compound	space group	system	theory	remark	result	expt.
InGaZnO4	P2/m	vacancy of Zn next to a vacancy of Zn, with its cations ordered, in its lowest form at each charge	DD-r²SCAN	the pair may not be bound; not checked against measurements	ΔV<sub>rel</sub> (q = -3, E<sub>F</sub> = E<sub>V</sub>) -1.5 Å^3; relaxation volume (charge state -3, electron reservoir at the CBM) -12.6 Å^3	-
β-Si<sub>3</sub>N<sub>4</sub>	P6<sub>3</sub>/m	-	PBEsol (partly with r²SCAN force constants) + Boltzmann transport (3- and 4-phonon and isotope scattering)	the same calculation in r2SCAN missed its lab check; this method makes the pure crystal's conductivity far too high	κ<sub>lat</sub> perpendicular to c at 300 K 112 W/m·K; κ<sub>L</sub> ∥ c at 300 K 265 W/m·K	thermal conductivity = 180 W/(m K) (β, single crystal, along c, single grain within a sintered ceramic, thermoreflectance microscopy)
monoclinic Ga<sub>2</sub>O<sub>3</sub>	-	Mg replacing Ga, charge +1, spin 1, on the Ga site with 6 O at a mean 2.00 Å, about C1 symmetry, nucleus: Ga with 4 O at 1.82 to 1.90 Å, 4.3 Å from the atom with the most spin, mean of 2 alike	DD-PBE0 on HSE06 geometries	the isotropic part lacks core polarization	⁶⁹Ga isotropic hyperfine coupling -20.8 MHz; dipolar hyperfine coupling T(⁶⁹Ga) (A∥ = A<sub>iso</sub> + 2T) 0.34 MHz	-
non-crystalline TiO<sub>2</sub>	-	one Ne atom, lowest-energy interstitial site of one cell, centre 2.39 Å from the nearest pristine host atom, shortest contact with the host Ne···O 2.51 Å	r²SCAN+rVV10	not checked against measurements; a learned potential made the glass	incorporation energy relative to the isolated gas species (negative if bound) 0.16 eV; change in zero-point energy on dissolution 0.03 eV	-
nickel cluster (n = 2) on a bare TiN(111) substrate with an titanium-terminated surface	-	putative global minimum, unreacted with the surface	r²SCAN+rVV10	this method missed its lab check; the program warned about an electronic state; the slab's magnetism may be an artefact	island binding energy per atom with respect to well-separated adatoms (> 0 if bound) 0.11 eV; ΔE for detaching one adatom to infinite separation on the surface 0.22 eV; energy per atom relative to the bulk metal 0.24 eV; cluster binding energy per atom with respect to atoms in vacuum (> 0 if bound) 4.61 eV	-
Al1 Ru1	Pm-3m	Mo occupying the Al site at the (110) glide plane, sheared to the top of the [001] slip barrier,	DFT-r2SCAN	this method probably overstates the magnetism	local magnetic moment on Mo in the site adjacent to the fault plane 0.04 μ_B; local magnetic moment on Mo in the bulk-like region away from the fault 0.00 μ_B	-
reaction [Si(OH)<sub>4</sub>] + C<sub>2</sub>H<sub>2</sub>O<sub>4</sub> ⇌ [Si(C<sub>2</sub>HO<sub>4</sub>)(OH)<sub>3</sub>(H<sub>2</sub>O)] in aqueous solution	-	ligand, in any protonation state: oxalate	PBE0-D3(BJ)/SMD//B3LYP-D4 with no outer waters	not checked against measurements, and ωB97M-V/SMD's mean absolute error on binding constants is 8.1 log units	log K value for the reaction at 25 °C -8.0	-
hydroxylated ZrO<sub>2</sub>(-111) in the monoclinic phase, with 4.5 bridging OH/nm²	-	reaction [C4H9S]* + MoCl5 → Cl* + [C4H9S]MoCl4 at a full inhibitor layer of butanethiol (bound by BuSH + OH* → C4H9S* + H2O; 3.0 per nm²), 1.33 nm² supercell, gas pressure 10 Pa	transition-state theory on optB88-vdW//r²SCAN+rVV10	not checked against measurements; no saddle was found; the products lie above the transition state; with estimated vibrations	log10 of the reaction probability per surface collision at 400 °C 0.0	-
polar Pca2₁ phase of ZrO<sub>2</sub> with 18.8 cat.% Fe and compensating vacancies on 4.69% of O sites	-	stress-free, one Zr<sub>26</sub>Fe<sub>6</sub>O<sub>61</sub> SQS, homogeneous ferroelectric reversal, oxygen shifting across the cation planes via the Pbcm phase	DFT-r2SCAN	not checked against measurements; includes an atom's hop to another site	ferroelectric switching barrier 130.2 meV per formula unit; E<sub>reversed</sub> − E<sub>initial</sub> (dopants fixed in place) -1.7 meV per formula unit; spontaneous polarization P<sub>s</sub> (half the switched charge along c) 78.4 μC/cm²	-
dissociative electron ionisation of isolated SiH<sub>3</sub>SiH (products: SiH, SiH<sub>3</sub>⁺, 2 e⁻)	-	-	CCSD(T)//ωB97X-D3(BJ)	not checked against measurements	thermochemical onset at 0 K 10.71 eV	-
Si(100) (2×1) reconstructed surface with every dimer atom capped by one H	-	reaction GeCl4 → GeCl3* + Cl* (opening one of the surface's Si-Si bonds), 1.18 nm² supercell, gas pressure 10 Pa	transition-state theory on rev-vdW-DF2//r²SCAN+rVV10	this method missed its lab check on sticking probabilities; from a constrained structure, not a true saddle; with estimated vibrations	log10 of the net rate per site in s⁻¹ at 150 °C, ignoring competing reactions -13.4; log10 of the net rate per site in s⁻¹ at 250 °C, ignoring competing reactions -10.7; log10 of the net rate per site in s⁻¹ at 350 °C, ignoring competing reactions -8.9; log10 of the net rate per site in s⁻¹ at 450 °C, ignoring competing reactions -7.6	-
gas-phase dissociative electron attachment e⁻ + AlMe2(OPh) → AlMe(OPh)⁻ + CH3	-	-	PBE0-D3(BJ)//ωB97X-D3(BJ)	not checked against measurements	thermochemical onset at 0 K 2.05 eV	-
amorphous 1:3:2 indium-gallium-zinc oxide	-	O atom (neighbours Zn at 1.99 Å (which has 5 O), Zn at 2.00 Å (4 O), Zn at 2.05 Å (4 O), In at 2.19 Å (5 O); 3.87 Å from the defect) at an O vacancy holding one H (charge 0; as H on metal; the missing O was bonded to 1 In and 3 Ga; nearest metals Ga at 1.7 Å, In at 2.2 Å, Ga at 2.3 Å, Ga at 2.4 Å and Ga at 3.0 Å)	LAK on r²SCAN geometries	not checked against measurements; a learned potential made the glass; this form is never the stable one in HSE06	A<sub>iso</sub>(¹⁷O) -27.9 MHz; principal ¹⁷O HFCC (smallest in magnitude) -20.3 MHz; oxygen-17 principal hyperfine parameter A of intermediate magnitude -20.5 MHz; ¹⁷O hyperfine principal value (largest in magnitude) -42.9 MHz	-
Si–Ge bond cleavage in SiH(GeH<sub>3</sub>)(OH)-GeH<sub>3</sub> (a cluster model of SiGe) by HF in aqueous solution	-	3 additional explicit water molecules, 1 M etchant, associative mechanism	ωB97M-V/C-PCM//B3LYP-D4	this method missed its lab check; the change with temperature is unreliable; ωB97M-V's barriers for Ge and SiGe are far above those from measured etch rates	log10(k<sub>Eyring</sub>/s⁻¹) per bond at 80 °C with 1 mol/L etchant -0.4	-
F at the Σ11(332)[1-10] STGB in bcc Mo	-	interstitial, 4.3 solute atoms/nm²	LAK + Landauer transport	the same calculation in r2SCAN missed its lab check on pure metals' clean boundaries; may not be converged	added area-specific resistance vs. the undoped boundary 0.159 fΩ m²; Sharvin-corrected specific resistance 1.12 fΩ m²; ⟨R⟩, average electron reflection probability 56.3 %; Landauer conductance per unit cross-sectional area 0.5048 ×10¹⁵ S/m²	-
a-HfO<sub>2</sub> with an OH site density of 6.7 sites/nm²	-	reaction [C2H5S]* + HfCl4 → Cl* + [C2H5S]HfCl3 at a full inhibitor layer of ethanethiol (bound by EtSH + OH* → C2H5S* + H2O; 3.3 per nm²), less one molecule per cell,, slab cell with a surface area of 1.19 nm²	r²SCAN+rVV10	not checked against measurements; one patch of a glass that a learned potential made	net reaction energy with reactants and products at infinite separation 0.09 eV	-
gaseous [Rh(CO)4]2	-	-	PBE0-D3(BJ)	-	r<sub>min</sub>(Rh–C), centre to ligand 1.913 Å; maximum Rh-C distance between the central atom and its ligands 1.937 Å; IAO net atomic charge on the central rhodium atom 0.53 e; q<sub>Bader</sub>(Rh), central atom 0.45 e; interatomic distance between the two central atoms 2.815 Å	-
an isolated pair of neutral Mn and Y atoms	-	lowest electronic state found, spin-unrestricted	scalar-relativistic r²SCAN	-	⟨S²⟩ value at R = 1.2 Å 0.00; ⟨S²⟩ value at R = 1.3 Å 0.00; ⟨S²⟩ value at R = 1.4 Å 0.00; ⟨S²⟩ value at R = 1.5 Å 2.01; ⟨S²⟩ value at R = 1.6 Å 2.03; ⟨S²⟩ value at R = 1.8 Å 2.60	-
gaseous CrO2Cl(NH2)	-	name: amidochlorodioxochromium	B2GP-PLYP-D3(BJ)//ωB97X-D3(BJ)	not checked against measurements; the double hybrid and the other functionals disagree; spin-contaminated	first vertical ionization energy 13.77 eV; adiabatic ionisation energy 13.37 eV; AEA 1.06 eV; vertical electron detachment energy of the anion 1.74 eV	-
MoO<sub>2</sub>Cl<sub>2</sub>* dissociation to MoO<sub>2</sub>Cl* and Cl* on the Mo/N termination of β-Mo<sub>2</sub>N(001)	-	-	harmonic transition-state theory on r²SCAN+rVV10//rev-vdW-DF2	the same calculation in rev-vdW-DF2 missed its lab check on barriers; it probably has a faster way to split	log10(k<sub>1</sub>/s⁻¹), forward step, T = 200 °C 9.1; log10(k<sub>1</sub>/s⁻¹), forward step, T = 300 °C 9.7; log10(k<sub>1</sub>/s⁻¹), forward step, T = 400 °C 10.2; log10 of the reverse rate coefficient in s⁻¹ per surface site at 300 °C, for unit coverages of the reacting species 12.4; base-10 logarithm of the reactive sticking coefficient at 300 °C 0.0	-
gas-phase reaction B(GeH3)Cl2 → BCl2 + GeH3	-	-	PBE0-D3(BJ)	not checked against measurements	bond dissociation enthalpy at 298 K 327.0 kJ/mol; reaction entropy at 298 K and 1 bar 149 J/(mol K)	-
one Sc atom on free-standing monolayer h-BN with a divacancy	-	at the transition state for passing through	r²SCAN+rVV10	-	absolute out-of-plane displacement from the sheet mid-plane 0.00 Å; Bader charge of Sc 1.75 e; Hirshfeld spin moment of Sc 0.33 μ_B; total magnetic moment 1 μ_B; closest Sc–N distance 1.93 Å; closest Sc–B distance 2.26 Å	-
gas-phase electron-impact dissociative ionization e + GaCl<sub>2</sub> → GaCl⁺ + Cl + 2e	-	-	PBE0-D3(BJ)//ωB97X-D3(BJ)	not checked against measurements	thermochemical onset at 0 K 11.92 eV	-
amorphous In-Ga-Zn oxide (In:Ga:Zn = 1:2:1)	-	Ga atom (bonded to 4 O; 2.50 Å from the defect) at interstitial H (charge +1; as a hydroxyl; nearest metals Ga at 2.3 Å, Zn at 2.4 Å, Ga at 2.5 Å, Zn at 2.7 Å and Ga at 2.9 Å)	DFT-r2SCAN	such values missed their lab check; a learned potential made the glass; the sign means little, as η is near 1	C_Q(⁷¹Ga) 7.2 MHz; η (EFG) 0.94	-
Si<sub>32</sub>P<sub>4</sub>O<sub>74</sub> model of phosphosilicate glass with one phosphorus atom per eight silicon atoms	-	reaction P=O + HF → P(F)-OH of one molecule with one P=O bond, at one 1.45 Å bond picked as typical, with the attacked P bonded to O at 1.45, O at 1.55, O at 1.55 and O at 1.59 Å, and the double bond's O to 1 P, in the product	r²SCAN+rVV10	the glass is a bond-switching model	distance from the attacked P to the double bond's O 1.56 Å; d(P–F) between the attacked atom and the F from the molecule 1.70 Å; distance d(F–H) between the molecule's F and the H being transferred 1.99 Å; distance from the double bond's O to the transferred H 0.98 Å	-
gaseous GaCl2(OPh)	-	name: dichloro(phenoxo)gallium	binary-encounter-Bethe (BEB) theory on Hartree-Fock orbitals with an ωB97M-V threshold	not checked against measurements	peak total electron-impact ionisation cross-section 21.5 Å²; electron energy at which the ionization cross section peaks 78 eV	-
La-Nb co-doped m-ZrO<sub>2</sub> (P21/c), 12.5 cat% La and 12.5 cat% Nb	-	fully relaxed, single Zr<sub>24</sub>La<sub>4</sub>Nb<sub>4</sub>O<sub>64</sub> SQS	r²SCAN+rVV10	not checked against measurements	B<sub>VRH</sub> 125 GPa; VRH shear modulus 78 GPa	-
gas-phase dissociation Pt(MeCp)Me → Pt(MeCp) + CH3	-	-	B2GP-PLYP-D3(BJ)//ωB97X-D3(BJ)	not checked against measurements; a ground state's spin is unsure	bond dissociation energy (BDE) at 0 K 2.93 eV	-
rock-salt MgO	-	Sn replacing Mg, defect charge +2, concentration 1e20 cm⁻³, carrier-phonon scattering not included	r²SCAN + T-matrix and Boltzmann transport	this method missed its lab check on dopants that give free carriers; the defect's scattering is probably a little low	relative lowering of the 300 K lattice thermal conductivity 28 %; defect contribution to the thermal resistivity at 300 K 7.3 m K/kW	-
aqueous species Cr(NH<sub>3</sub>)(H<sub>2</sub>O)<sub>5</sub>³⁺	-	quartet state, octahedral geometry	ωB97M-V/SMD//B3LYP-D4 with no outer waters	-	HOMO energy -12.332 eV; LUMO level (possibly a diffuse orbital) -0.441 eV; continuum solvation energy -1949.7 kJ/mol; dipole moment relative to the centre of mass 3.14 D	-
wet-etch step in which aqueous HF cleaves the Si-Si bond of the Si(SiH<sub>3</sub>)(SnH<sub>3</sub>)(OH)-SiH<sub>3</sub> cluster representing SiGeSn	-	3 additional explicit water molecules, 1 M etchant, associative mechanism	ωB97M-V/C-PCM//B3LYP-D4	this method missed its lab check; the change with temperature is unreliable; a structure keeps a stray imaginary mode	log10(k<sub>Eyring</sub>/s⁻¹) per bond at 80 °C with 1 mol/L etchant -4.7	-
HI adsorbate on the clean (0001) surface of cobalt	-	intact molecule, surface coverage 1.19 nm^-2	r²SCAN+rVV10	at best metastable, as a reacted form is lower in r2SCAN+rVV10	shortest I_ads–Co_surf bond distance 2.66 Å; largest change in d(I–H) from the free to the adsorbed molecule 0.059 Å	-